GGA-PBEsol gives hydrogen at the asymmetric Σ9 (111)/(-1-15)[1-10] tilt boundary in face-centered cubic copper (one segregated atom for every 1.00 nm² of boundary) (remark: only its sign in r2SCAN was checked against measurements) a ΔW_sep per solute atom (Rice-Wang), solute at the most stable site of either fracture surface, negative for embrittlement of -0.59 eV.
GGA-PBEsol predicts that substitutional Al on Si sites at the MoSi2(110)/TiN(111) interface (tetragonal MoSi2, Ti-terminated TiN) (areal solute density 1/0.71 nm⁻², commensurate 4:9 surface cells, θ = 0.1°, ε(TiN) = 0.9%, 0.6%) (remark: the same calculation in r2SCAN missed its lab check; an idealized interface, with no sites tried inside the TiN; the conductor would break within itself first) has a Rice-Wang strengthening energy per solute atom (positive = strengthening, negative = embrittling), solute remaining on the TiN surface of 1.34 eV.
RPBE gives S occupying Mo sites at the (211) twin boundary of C11b MoSi2 (one segregated atom for every 0.85 nm² of boundary) (remark: not checked against measurements) a ΔW_sep per solute atom (Rice-Wang), solute at the most stable site of either fracture surface, negative for embrittlement of -3.07 eV.
GGA-PBEsol gives F interstitial solute at the Sigma 5 (210) symmetric tilt grain boundary with tilt axis [001] in CsCl-type NiAl (one segregated atom for every 0.73 nm² of boundary) (remark: not checked against measurements) a Rice-Wang change in work of separation per solute atom, solute left in its as-cleaved position (negative if embrittling) of -2.64 eV.
r²SCAN gives Sn substitutional for Cu at the θ-CuAl2 (211) twin boundary (one segregated atom for every 0.74 nm² of boundary) (remark: not checked against measurements; a lower, rearranged form isn't counted) a ΔW_sep per solute atom (Rice-Wang), solute at the most stable site of either fracture surface, negative for embrittlement of -2.32 eV, a change in ideal work of separation per area, solute in its most stable free-surface site on either side of -0.50 J m-2 and an E(solute at its most stable site on either fracture surface) − E(solute substituted in bulk CuAl2) of -2.69 eV.
RPBE predicts that Al at the hcp Ru Σ13 (31-40)[0001] symmetric tilt boundary (one segregated atom for every 0.83 nm² of boundary) (remark: only its sign in r2SCAN was checked against measurements; the host has moments that may be an artifact) has a Rice-Wang change in work of separation per solute atom, solute left in its as-cleaved position (negative if embrittling) of -0.20 eV.
GGA-PBEsol gives substitutional Cl on Si sites at the Σ11 (113)[1-10] symmetric tilt grain boundary of fluorite-type CoSi2 (one segregated atom for every 0.94 nm² of boundary) (remark: not checked against measurements; the fracture surfaces are metastable) a Rice-Wang change in work of separation per solute atom, solute left in its as-cleaved position (negative if embrittling) of -3.15 eV.
r²SCAN gives C at the Σ5 (001) twist grain boundary in fcc Ir (one solute atom per 0.74 nm²) (remark: only its sign was checked against measurements) a ΔW_sep per solute atom (Rice-Wang), solute at the most stable site of either fracture surface, negative for embrittlement of -1.91 eV and a change in ideal work of separation per area, solute in its most stable free-surface site on either side of -0.41 J m-2.